DFT results

LiFeP (No. 129) by PBE => mean density of states in a window of roughly ±0.4 eV centred on E_F 0.500 states/eV per atom
Ti2NbCN2 (P-3m1), Ta substituting for Nb, 25% Ta by PBE => mean density of states in a window of roughly ±0.4 eV centred on E_F 0.375 states/eV per atom
PdNi₃Ge₂Si₂ (No. 6), point defect Bi_Ge (next to 2 Ge, 4 Ni and 2 Pd), Bi doping level: 25% by LDA => mean density of states in a window of roughly ±0.4 eV centred on E_F 0.372 states/eV per atom
Si₅C₄Ge (No. 8) by PBEsol => mean density of states in a window of roughly ±0.4 eV centred on E_F 0.098 states/eV per atom
TaWS₂Se₂ (No. 156), point defect P_S (next to 3 Ta), 1 in every 8 substituted by PBE+D3(BJ) (remark: doubtful: the average over energy may be far from the value at the Fermi level itself, and can even change the other way) => mean density of states in a window of roughly ±0.4 eV centred on E_F 0.363 states/eV per atom
TiRu₃O₈ (No. 65), point defect Cl_O (site 3 of 3), 1 in every 16 substituted by PBE => mean density of states in a window of roughly ±0.4 eV centred on E_F 0.607 states/eV per atom
Si3CGe2 (P3m1), neutral Si vacancy (next to 4 Ge), 24-atom cell by LDA => mean density of states in a window of roughly ±0.4 eV centred on E_F 0.234 states/eV per atom
HfWO₄ (No. 7), point defect F_O (site 4 of 4), 1 in every 16 substituted by r2SCAN => mean density of states in a window of roughly ±0.4 eV centred on E_F 0.326 states/eV per atom
bcc Mg by PBEsol => mean density of states in a window of roughly ±0.4 eV centred on E_F 0.427 states/eV per atom, C11 36.26 GPa, C12 37.64 GPa, C44 32.57 GPa
WC-type MoP, point defect S_P, S doping level: 25% by PBEsol => mean density of states in a window of roughly ±0.4 eV centred on E_F 0.410 states/eV per atom
Mn2HgSn (Pmmm), Al substituting for Sn, 1 in 8 by PBE => mean density of states in a window of roughly ±0.4 eV centred on E_F 0.663 states/eV per atom, net spin magnetic moment per cell 0.000 Bohr magnetons, maximum spin magnetic moment on a single atom 3.485 Bohr magnetons
Ru₂Al₃ (No. 139), neutral point defect V_Al (next to 9 Al and 5 Ru), 45-atom host supercell by PBEsol => mean density of states in a window of roughly ±0.4 eV centred on E_F 0.388 states/eV per atom
FeS, two-dimensional (2D) nanosheet by LDA => mean density of states in a window of roughly ±0.4 eV centred on E_F 0.541 states/eV per atom
Zr₆CN₃ (No. 146) by LDA => mean density of states in a window of roughly ±0.4 eV centred on E_F 0.543 states/eV per atom
NbMoAl₆ (No. 123), neutral point defect Oᵢ, 32-atom host supercell by PBE (remark: doubtful) => mean density of states in a window of roughly ±0.4 eV centred on E_F 0.368 states/eV per atom
Pt₅Rh₃ (No. 139), neutral point defect V_Rh (next to 10 Pt and 2 Rh), 32-atom host supercell by PBEsol => mean density of states in a window of roughly ±0.4 eV centred on E_F 1.553 states/eV per atom
CoTe (No. 194) by LDA (remark: doubtful: the average over energy may be far from the value at the Fermi level itself, and can even change the other way) => mean density of states in a window of roughly ±0.4 eV centred on E_F 0.860 states/eV per atom
filled skutterudite LaFe₄P₁₂, point defect Al_Fe, Al doping level: 12.5% by PBE (remark: doubtful) => mean density of states in a window of roughly ±0.4 eV centred on E_F 0.149 states/eV per atom
Ti₂SeS₂Te (No. 156) by rev-vdW-DF2 => mean density of states in a window of roughly ±0.4 eV centred on E_F 0.613 states/eV per atom
HfZr₂N₃ (No. 164), neutral point defect Nᵢ, 24-atom host supercell by PBE => mean density of states in a window of roughly ±0.4 eV centred on E_F 0.261 states/eV per atom
CoNiSi₄ (No. 123) by SCAN => mean density of states in a window of roughly ±0.4 eV centred on E_F 0.172 states/eV per atom
AlAg₃ (No. 221), neutral point defect Al_Ag, 32-atom host supercell by PBE+D3(BJ) => mean density of states in a window of roughly ±0.4 eV centred on E_F 0.308 states/eV per atom
MnTiP₂ (No. 164), point defect Se_P, Se doping level: 25% by PBEsol => mean density of states in a window of roughly ±0.4 eV centred on E_F 0.710 states/eV per atom, spin polarisation near the Fermi level -19.68 %, net spin magnetic moment per cell 5.561 Bohr magnetons, maximum spin magnetic moment on a single atom 2.798 Bohr magnetons
ZrTiN₂ (No. 166) by PBEsol => mean density of states in a window of roughly ±0.4 eV centred on E_F 0.402 states/eV per atom